At the GGA-PBEsol level, MnFe6Ni7 (P4/mmm) shows a unit-cell parameter a of 2.455 Å, a lattice parameter c of 24.84 Å, a density of 8.885 g/cm^3 and a mean nearest-neighbour (NN) spacing of 2.455 Å.
In the lab, AlPO4 (P6422) shows a = 5.029, c = 11.05 Å (high-quartz, high-temperature form). In the lab, AlPO4 (trigonal, P3121) shows a density of 2.566 g/cm³ (293 K). At the r²SCAN level, hexagonal AlPO4 (P6422) shows a unit-cell parameter a of 5.115 Å, a lattice parameter c of 11.26 Å, a density of 2.382 g/cm^3, a mean nearest-neighbour (NN) spacing of 1.554 Å and a shortest interatomic distance involving Al of 1.729 Å.
According to r²SCAN, tetragonal intermetallic AlGa2 (I4/mmm) (remark: doubtful: the k-mesh, or the interpolation on it, may be too coarse) has a unit-cell parameter a of 2.937 Å and a lattice parameter c of 11.80 Å.
At the r²SCAN level, cubic Ir21B6Sn2 (Fm-3m) (P = 20 GPa) shows a unit-cell parameter a of 11.29 Å, a density of 20.00 g/cm^3, a mean nearest-neighbour (NN) spacing of 2.281 Å, a shortest Ir–neighbor distance in the first coordination shell of 2.222 Å, a longest Ir bond length in the first coordination shell of 2.672 Å and a volume change of -5.182 %.
Experimentally, unstrained GeO2 (quartz form, P3121) has a density of 4.2797 g/cm³ (X-ray). Experimentally, unstrained GeO2 (quartz, P3121) has a = 4.98 Å. At the HSE level, alpha-quartz GeO2 (ε_[1-100] = +1.5%, uniaxial) shows a unit-cell parameter a of 5.119 Å, a lattice parameter c of 5.680 Å, a density of 4.084 g/cm^3, a mean nearest-neighbour (NN) spacing of 1.736 Å, a shortest Ge–neighbor distance in the first coordination shell of 1.735 Å and a longest Ge bond length in the first coordination shell of 1.742 Å.
Measurements on TiIr3 (L1_2, Pm-3m) at ambient pressure find a = 3.847 Å. At the r²SCAN level, Cu3Au-type TiIr3 (P = 2 GPa) shows a unit-cell parameter a of 3.843 Å, a density of 18.27 g/cm^3 and a mean nearest-neighbour (NN) spacing of 2.717 Å.
At the r²SCAN level, orthorhombic intermetallic Nb11Ta (Cmmm) (P = 3 GPa) (remark: doubtful: the k-mesh, or the interpolation on it, may be too coarse) shows a unit-cell parameter a of 4.656 Å, a cell parameter along the b axis of 13.93 Å, a shortest Nb–neighbor distance in the first coordination shell of 2.826 Å and a longest Nb bond length in the first coordination shell of 2.854 Å.
At the GGA-PBEsol level, tetragonal MgRhCo2C (magnesium rhodium cobalt carbide) (P4/mmm) (under biaxial strain of +1.5% in the (001) plane) shows a unit-cell parameter a of 3.805 Å, a lattice parameter c of 3.974 Å, a density of 7.417 g/cm^3, a mean nearest-neighbour (NN) spacing of 2.077 Å, a shortest C–neighbor distance in the first coordination shell of 1.903 Å and a longest C bond length in the first coordination shell of 1.987 Å.
According to GGA-PBEsol, Ca3TiN3 (Cmcm) has a unit-cell parameter a of 8.776 Å, a cell parameter along the b axis of 10.41 Å, a lattice parameter c of 4.943 Å, a density of 3.092 g/cm^3 and a mean nearest-neighbour (NN) spacing of 2.114 Å.
At the r²SCAN level, tetragonal intermetallic NbWPd8 (P4/m) shows a unit-cell parameter a of 6.268 Å, a lattice parameter c of 3.838 Å, a density of 12.42 g/cm^3 and a mean nearest-neighbour (NN) spacing of 2.735 Å.
At the GGA-PBEsol level, monoclinic Sr3V2O8 (strontium vanadium oxide) (C2) (under biaxial strain of +0.8% in the (001) plane) shows a unit-cell parameter a of 9.758 Å, a cell parameter along the b axis of 5.621 Å, a lattice parameter c of 7.396 Å, a density of 4.489 g/cm^3, a mean nearest-neighbour (NN) spacing of 1.882 Å and a shortest V–neighbor distance in the first coordination shell of 1.696 Å.
At the r²SCAN level, Nb4ZrC4 (I4/m) shows a unit-cell parameter a of 7.191 Å, a lattice parameter c of 4.466 Å, a density of 7.347 g/cm^3 and a mean nearest-neighbour (NN) spacing of 2.130 Å.